Calculated properties

Compound	Space group	Case	Method	Average volume per atom [Å3/atom]
Au1 Nb1 S2	P6_3/mmc, hexagonal	no spin	r2SCAN+rVV10	18.5
Ag4 O5 Te1	C2/c, monoclinic	-	DFT-r2SCAN	13.7
As4 Ca3 Ga3	P2/m, monoclinic	-	DFT-r2SCAN	23.8
Al2 B1 O8 V2	P2_1, monoclinic	-	DFT-HSE06	8.9
As2 F4 Mg1 Sr3	R3m, rhombohedral	-	r2SCAN+rVV10	19.8
Cu1 Ga1 P2 Sr1	Imma, orthorhombic	-	DFT-r2SCAN	19.4
MoPdAg2	C2/m	-	DFT-r2SCAN	16.2
ordered Sr3Zr0.5Ti1.5TcO9	I4, tetragonal	-	r2SCAN+U	12.4
As3 Ba2 K1 Mn2	Cmcm, orthorhombic	-	DFT-r2SCAN	27.9
Cr1 Ni8 Si2	Immm, orthorhombic	-	DFT-r2SCAN	11.0
Cs1 Fe1 O2	P2_1, monoclinic	-	r2SCAN+U	20.3
Cl1 F6 Sc1	Cmcm, orthorhombic	-	DFT-r2SCAN	15.9
O3 Ti1 V1	Pnma, orthorhombic	-	r2SCAN+U	10.1
Mg3 Nb1 O5	P1, triclinic	no spin	DFT-r2SCAN	10.4
Cu3 Ga2 Sb3	P4/mmm, tetragonal	-	r2SCAN+rVV10	19.1
Au2 Ru1 Te3	P-31m, trigonal	-	r2SCAN+rVV10	22.8
Co1 Lu1 Tl2	Pmma, orthorhombic	-	DFT-r2SCAN	22.3
PdGeSb2S6	C2/m	-	r2SCAN+rVV10	23.2
Cu2 Ir1 O4	P4_122, tetragonal	-	DFT-r2SCAN	10.8
Li2Si2O5·10H2O	C2, monoclinic	-	DFT-r2SCAN	7.7
Ga2 O9 V4	C2/c, monoclinic	-	r2SCAN+U	10.0
Fe1 Ge4 Ni3	Pm, monoclinic	-	DFT-PBEsol	13.0
Cu2ZrO3	Cm	-	DFT-r2SCAN	13.9
Mg3Au2Al5	P-1	-	DFT-r2SCAN	18.4
Ga1 La2 Sb3	Pnma, orthorhombic	no spin	r2SCAN+rVV10	30.0
As2 Ga3 Sb1	I222, orthorhombic	-	r2SCAN+rVV10	24.4
B1 Fe1 Se3	C2/m, monoclinic	-	r2SCAN+rVV10	18.5
Ca3 O2	P4/nmm, tetragonal	-	DFT-r2SCAN	18.6
Ba1 Hf1 O6 W1	Cmmm, orthorhombic	-	DFT-r2SCAN	18.5
Ru2VO5	P1	-	r2SCAN+U	10.6
Ag1 Au2 Bi1 O1	P-1, triclinic	-	r2SCAN+rVV10	18.2
Cl1 H2 N1 Rb2	R-3m, rhombohedral	-	r2SCAN+rVV10	21.6